{"formula": "Ti4ZnGeC2", "sg": "P-6m2", "case": "(11-20) surface, 7.6 Å film", "xc": "r2SCAN", "electron work function [eV]": 3.4}
{"formula": "TaSnSe4", "sg": "C2/m", "case": "sheet, 1 layer", "xc": "HSE06+D3(BJ)", "remark": "doubtful", "electron work function [eV]": 5.3}
{"formula": "Ti3Ga2N(001) surface", "sg": "P4_132", "case": "6.8 Å thick layer", "xc": "r2SCAN", "electron work function [eV]": 3.8}
{"formula": "Fe8N", "case": "(101)-oriented film, t ≈ 8 Å, outermost Fe atoms replaced with Mn", "xc": "r2SCAN", "electron work function [eV]": 4.4}
{"formula": "LaAu4", "sg": "I4/mmm", "case": "(001) surface, 4.8 Å film", "xc": "HSE06", "remark": "doubtful", "electron work function [eV]": 4.0}
{"formula": "RuCuO4(001) surface", "sg": "P2_1/c", "case": "10.3 Å thick layer", "xc": "PBEsol", "electron work function [eV]": 5.9}
{"formula": "RuIn3", "sg": "P42/mnm", "case": "(100) surface, 17.5 Å film", "xc": "vdW-DF3-opt2", "electron work function [eV]": 4.3}
{"formula": "MgY2Se3(110) surface", "sg": "I4/mmm", "case": "11.2 Å thick layer", "xc": "r²SCAN+SOC", "electron work function [eV]": 2.8}
{"formula": "BaCaCuO3", "sg": "C2/m", "case": "(100) surface, 6.2 Å film", "xc": "HSE06", "remark": "doubtful", "electron work function [eV]": 1.9}
{"formula": "TiNbCN(001) surface", "sg": "C2/m", "case": "15.5 Å thick layer", "xc": "r2SCAN", "electron work function [eV]": 3.0}
{"formula": "PdAu12In6(0001) surface", "sg": "R-3", "case": "8.0 Å thick layer", "xc": "optB88-vdW", "electron work function [eV]": 4.8}
{"formula": "CaScSe2", "sg": "P4/mmm", "case": "(110) surface, 5.6 Å film", "xc": "optPBE-vdW", "electron work function [eV]": 2.9}
{"formula": "BaPd5Ga2(010) surface", "sg": "Immm", "case": "10.6 Å thick layer", "xc": "SOGGA", "electron work function [eV]": 3.8}
{"formula": "V5Cu(010) surface", "sg": "Cmmm", "case": "6.0 Å thick layer", "xc": "BEEF-vdW", "electron work function [eV]": 4.9}
{"formula": "PuRu2Si2(100) surface", "sg": "I4/mmm", "case": "4.1 Å thick layer", "xc": "r²SCAN+SOC", "electron work function [eV]": 4.4}
{"formula": "MgY2Ag(110) surface", "sg": "P4/mmm", "case": "5.2 Å thick layer", "xc": "r2SCAN", "electron work function [eV]": 3.6}